Calculated properties

| formula | method | remark | result |
|---|---|---|---|
| P6/mmm TaB2(10-12) on P-3m1 SrMg2N2(10-11), fit 3 | r²SCAN+rVV10 | this method failed a lab check: work of separation | work of separation (WoS) 1.95 J/m² |
| cubic AlAs(110) deposited on tetragonal AuI(001) | r²SCAN+rVV10 | - | work of separation (WoS) 0.187 J/m²; minimum interfacial distance 3.57 Å; interfacial dipole shift 0.0784 eV |
| rhombohedral Bi2Se3(0001) deposited on tetragonal Cu2S(102) | r²SCAN+rVV10 | - | work of separation (WoS) 0.513 J/m²; minimum interfacial distance 2.43 Å; interfacial dipole shift -0.405 eV |
| fcc Au(111) deposited on β′-TaRu(110) | r²SCAN+rVV10 | - | work of separation (WoS) 3.44 J/m²; minimum interfacial distance 2.67 Å; work function of Au minus that of TaRu 0.465 eV |
| bilayer TaTcTe4 | r²SCAN+rVV10 | this method failed a lab check: work of separation | reversible work of separation per unit interface area 0.353 J/m² |
| Cmc21 WP2(010) on Pm-3m YAg(100) | r²SCAN+rVV10 | - | work of separation (WoS) 3.14 J/m²; minimum interfacial distance 2.61 Å; work function of WP2 minus that of YAg 1.75 eV |
| P4/mmm FePt(101) on P63/mmc MoS2(0001) | r²SCAN+rVV10 | this method failed a lab check: work of separation | work of separation (WoS) 1.22 J/m² |
| anti-Ruddlesden-Popper Ca4P2O(001) deposited on cubic CaO(100) | r²SCAN+rVV10 | - | work of separation (WoS) 0.646 J/m²; minimum interfacial distance 2.36 Å; interfacial dipole shift 1.45 eV |